Computed values

| compound | symmetry | method | result |
|---|---|---|---|
| PbGa<sub>5</sub>P<sub>4</sub> | R3m | DFT-PBE | near-Fermi-level density of states (DOS, window half-width ≈ 0.2 eV) 0.093 states/eV per atom |
| B2 TiRu | Pm-3m | DFT-PBEsol | near-Fermi-level density of states (DOS, window half-width ≈ 0.2 eV) 0.255 states/eV per atom; mean Fermi velocity ⟨v<sub>F</sub>⟩ 7.072 10⁵ m/s |